C14H17NO2S3 (space group P-1)
functional: hybrid DFT (HSE06)
calculated band gap: 3.8 eV

Y3Ir (space group Cmcm)
functional: DFT (r2SCAN)
site moments (Ir): 0.04 μB

NpP (space group Fm-3m)
functional: DFT (r2SCAN)
states at the Fermi level per eV per atom of its element (Np 6d): 0.23
states at the Fermi level per eV per atom of its element (Np 5f): 0.38
states at the Fermi level per eV per atom of its element (P 3p): 0.066

La2Pd4InAl3 (space group P-4m2)
functional: DFT (r2SCAN)
states at the Fermi level per eV per atom of its element (La 5d): 1.03
states at the Fermi level per eV per atom of its element (La 4f): 0.088
states at the Fermi level per eV per atom of its element (Pd 4d): 0.22
states at the Fermi level per eV per atom of its element (In 5s): 0.036
states at the Fermi level per eV per atom of its element (In 5p): 0.62
states at the Fermi level per eV per atom of its element (Al 3p): 0.75

Mg4Pt3 (space group R-3m)
functional: DFT (r2SCAN)
interband ε2 (0.5 eV): 49
interband ε2 (0.75 eV): 52
interband ε2 (1 eV): 48
interband ε2 (1.25 eV): 39
interband ε2 (1.5 eV): 23
interband ε2 (2 eV): 17

Zr6RhGe2 (space group P-62m)
functional: DFT (r2SCAN)
mean Bader basin volume (Zr): 17.4 Å³
mean Bader basin volume (Rh): 25.5 Å³
mean Bader basin volume (Ge): 25.7 Å³

BaIn2Sn2 (space group I4/mmm)
functional: DFT (r2SCAN)
absorption of a small sphere in water (400 to 700 nm): 13 μm²/μm³
absorption of a small sphere in water (700 to 1350 nm): 4.6 μm²/μm³

Rb4SrCd3F12 (space group Im-3m)
functional: r2SCAN shifted to the HSE06 gap
refractive index at long wavelengths: 1.47
electronic permittivity: 2.18
refractive index at 589 nm: 1.48
Abbe number: 79
onset of direct absorption at 1 per μm: 7.26 eV
calculated onset above band gap: 1.49 eV